Calculated properties

| Formula | Symmetry | Theory | Main peak position of the TDDFT energy-loss function [eV] |
|---|---|---|---|
| α-lithium aluminate | R$\bar{3}$m | time-dependent r²SCAN | 25.1 |